DFT results

Calculations on MoP2 (Cmc21, orthorhombic) with PET-OMAD-S (machine-learned potential) yield a V/N of 14 Å^3/atom.

Calculations on MnSi (P213, cubic) (in the WSi lattice) with DFT (r2SCAN) yield a B_0 of 26 GPa.